Simulation summary

Compound; System; Functional; Remark; Energy of the substitutional F above the most stable state of F there [eV]; Energy of the interstitial F above the most stable state of F there [eV]
fluorine diffusion along the coincidence-site-lattice interface between iridium (111) and nitrogen-terminated TiN(111); 16:13 supercell match, relative rotation 13.9°, with the strain (0.8% and 0.8%) applied to TiN; RPBE; "the same calculation in r2SCAN missed its lab check; an idealized interface"; 0.00; 0.35